Computed values

When the (21-33) twin grain boundary in hcp zirconium is calculated with LAK + Landauer transport (remark: the same calculation in r2SCAN missed its lab check; may depend on the cell's size), the specific resistance is 2.71 fΩ m², the mean reflection coefficient for electrons is 57.3 % and the Landauer conductance per unit area is 0.2115 ×10¹⁵ S/m². When an O atom (bonded to 3 Ga; 3.76 Å from the defect) at an O vacancy (charge +2; the missing O was bonded to 4 Ga; nearest metals Ga at 1.9 Å, Ga at 2.1 Å, Ga at 2.2 Å, Ga at 2.4 Å and Ga at 3.6 Å) in Ga-Zn-O in the amorphous phase (Ga:Zn at. ratio 5:1) is calculated with HSE06 on r²SCAN geometries (remark: such values missed their lab check; a learned potential made the glass), the ¹⁷O quadrupole coupling C_Q (eQV_zz/h) is 5.49 MHz. When the 180° domain wall on (100) in tetragonal PbTiO3 (with a and b clamped to SrTiO3) is calculated with r²SCAN+rVV10 (remark: not checked against measurements), the computed electronic band gap (of a single domain, on the supercell's k-mesh) is 2.03 eV, the computed electronic band gap (with the walls, on the supercell's k-mesh) is 2.10 eV, the VBM shift relative to a single domain is -0.04 eV and the conduction band edge relative to a single domain's is 0.03 eV. We ran rev-vdW-DF2 on atomic H adsorbed on Si-terminated tetragonal MoSi2(112) precovered with 3.2 CH per nm² (1.24 nm² cell) and found that its d(H_ads–Si_surf), shortest is 1.51 angstrom. When the aqueous reaction HCl + InCl2(PH2)(H2O) → PH3 + InCl3(H2O) (undissociated molecules at 1 mol/L in pure water, no explicit solvent) is calculated with r²SCAN-D4/SMD//B3LYP-D4 (remark: checked against only a few measurements), the G(products) − G(reactants) at 25 °C is -47.2 kJ mol⁻¹. When an isolated system of one neutral ruthenium atom and one neutral lutetium atom (lowest electronic state found, positive if the Lu end is positive) is calculated with scalar-relativistic r²SCAN, the dipole moment function μ(R) at R = 0.35 Å is 0.23 D, the dipole moment function μ(R) at R = 0.4 Å is 2.48 D, the dipole moment function μ(R) at R = 0.45 Å is -1.32 D, the dipole moment function μ(R) at R = 0.5 Å is 1.28 D, the dipole moment function μ(R) at R = 0.6 Å is 0.62 D and the dipole moment function μ(R) at R = 0.7 Å is 2.76 D. When coherently strained Pb on Mg(0001) is calculated with RPBE (remark: the same calculation in r2SCAN+rVV10 missed its lab check on wetting), the energy change per atom on transferring metal from its unstrained bulk to monolayer 1 (negative when it wets) is -0.05 eV, the change in surface free energy from the first ML at 0 K, with the metal chemical potential set to the bulk metal is -0.08 J/m², the adsorption energy per atom of the first monolayer, free-atom reference (positive = exothermic) is 2.55 eV and the energy per atom for the first ML to go subsurface, under the outermost substrate layer is 0.20 eV. We ran rev-vdW-DF2 on the reaction Ta(N(CH3)2)4* → Ta(N(CH3)2)3* + N(CH3)2* on N-terminated ε-TaN(10-11) (remark: this method missed its lab check) and found that its ETS − EIS, with the adsorbed reactant as initial state is 0.03 eV. When tricarbonyl(trimethylenemethane)ruthenium adsorbed on a full inhibitor layer of trimethoxy(propyl)silane (bound by Si(nPr)(OMe)3 → SiC5H13O2* + CH3O*; 1.3 per nm²), less one molecule per cell, on bare C54-TiSi2(001) (1.57 nm² cell) is calculated with transition-state theory on r²SCAN+rVV10 (remark: not checked against measurements; the slab has a lower form; with estimated vibrations), the Arrhenius desorption activation energy of the intact molecule at 250 °C is 3.22 eV, the lg(A/s⁻¹) for desorption of the undissociated molecule, T = 250 °C is 19.2, the log10[k_des,mol (s⁻¹)] at 150 °C is -19.2, the log10[k_des,mol (s⁻¹)] at 250 °C is -11.8 and the log10[k_des,mol (s⁻¹)] at 350 °C is -6.9. We ran r²SCAN+rVV10 in VASP on MeCHO adsorbed on bare TiN(100) (coverage 0.86 per nm², intact) (remark: this method missed its lab check) and found that its adsorption energy (negative if bound) is -1.46 eV. We ran ωB97X-D3(BJ) on gaseous CoF(CO)3⁻ (doublet, anion of: tricarbonylfluorocobalt) and found that its largest C–Co–F bond angle is 121 °. We ran rev-vdW-DF2 on WI₂ on the (110) surface of tungsten (remark: a bond is so stretched that an adsorbate may be little more than its pieces; some starts fell apart, so it may be short-lived) and found that its shortest W(adsorbate)–W(surface) bond length is 2.43 angstrom and its d(I_ads–W_surf), shortest is 2.82 angstrom. When an isolated pair of neutral Si and Y atoms (lowest electronic state found, head-on collision, by centre-of-mass energy) is calculated with scalar-relativistic Hartree-Fock (remark: not checked against measurements), the minimum approach distance at an energy of 1000 eV is 0.517 angstrom and the minimum approach distance at an energy of 3000 eV is 0.3408 angstrom. When O interstitial defect in a low-density amorphous InGaZnO₄ network (5.53 g cm⁻³) (at a site where it rests at charge 0 as a peroxide ion, with O bonded to Ga at 1.87 Å, Zn at 1.95 Å, and O bonded to Zn at 1.96 Å, Zn at 2.19 Å, Fermi level at the conduction band minimum, against ½O2) is calculated with DD-PBE0 (remark: a learned potential made the glass; not checked against measurements, and a related check on crystals missed; a single hole may be bound too weakly; one site in one model), the ΔEf (charge -1) is -0.53 eV. We ran HSE06-D3(BJ)//r²SCAN+rVV10 on the buckled-dimer p(2×2) phase of the clean (100) face of germanium (1.28 nm² cell) and found that its absolute energy of the slab's highest occupied level (vs. vacuum) is -5.10 eV and its slab CBM vs. vacuum is -4.34 eV. We ran r²SCAN+rVV10 on ferroelectric t-PbTiO₃(001) (P4mm) between (001)-oriented chromium plates with no voltage across them (17 cation planes thick, ending in PbO, bcc Cr strained to fit the film, abrupt single-domain model, planes counted from the interface that the polarization points away from) (remark: not checked against measurements) and found that its avg. cation Bader charge, cation plane no. 13 is 1.42 e, its avg. cation Bader charge, cation plane no. 14 is 2.28 e, its avg. cation Bader charge, cation plane no. 15 is 1.42 e, its avg. cation Bader charge, cation plane no. 16 is 2.23 e and its avg. cation Bader charge, cation plane no. 17 is 0.70 e.